RPBE//r²SCAN+rVV10 predicts that the reaction Y* + SnCl4(g) → [1 Sn in Y's place, with 1 Cl adsorbed]* + YCl3(g) at a top Y atom (originally bonded to 5 O) on pristine bixbyite Y$_2$O$_3$(111) surface (periodic surface cell, 1.94 nm² in area) (remark: not checked against measurements) has a reaction energy of the conversion of -0.34 eV.
RPBE//r²SCAN+rVV10 gives the reaction Cu* + TaCl5(g) → [1 Ta in Cu's place, with 4 Cl adsorbed]* + CuCl(g) at a top Cu atom (originally bonded to 1 O) on bare Cu2O(111) (1.24 nm² cell) (remark: not checked against measurements; a state may be metastable; another spin state is close in energy; its electronic state is in doubt; the new atom lies far from the old one's site) a reaction energy of the conversion of -0.87 eV.